First-principles data

O/Al(100) at a coverage of 6.3 atoms/nm², recoil ejection of O from the surface, momentum imparted along the outward normal to the topmost atom, O, held to the surface by 3 O-Al bonds, 1.27 nm² surface cell at 0 K
functional: r2SCAN
remark: this method missed its lab check on differences between elements' cohesive energies
frozen-atom removal energy (to take neutral O far away with every atom frozen): 8.77 eV

a-SiO2 with OH (reconstructed) + 0.7 HCl nm⁻², recoil ejection of HCl from the surface, centre-of-mass kick of HCl away from the surface along its normal, not covalently bonded, Cl lying 0.22 Å below the highest atom, 1.45 nm² cell, 0 K
functional: PBEsol on r2SCAN geometries
remark: not checked against measurements; a learned potential made the glass
frozen-atom removal energy (to take neutral HCl far away with every atom frozen): 0.54 eV

amorphous HfO2 (6.7 OH per nm²) after substitution of Cl for OH at 1.7 per nm², recoil ejection of HfCl from the surface, kick along the outward normal to the entire HfCl group with the ligands it shares with neighbours, 6 Hf–O and 1 Cl–Hf surface bonds, Hf 3.57 Å beneath the top atom, cell area 1.19 nm², 0 K
functional: RPBE on r2SCAN geometries
remark: not checked against measurements; a learned potential made the glass
frozen-atom removal energy (to take neutral HfCl far away with every atom frozen): 19.16 eV

H/Cu(111) at a coverage of 6.1 atoms/nm², recoil ejection of CuH from the surface, kick along the outward normal to the entire CuH group with the ligands it shares with neighbours, 9 Cu–Cu, 1 Cu–H and 2 H–Cu surface bonds, Cu 0.94 Å beneath the top atom, cell area 0.66 nm², 0 K
functional: r2SCAN+rVV10 on r2SCAN geometries
remark: the same calculation in r2SCAN missed its lab check on differences between elements' cohesive energies
frozen-atom removal energy (to take neutral CuH far away with every atom frozen): 5.30 eV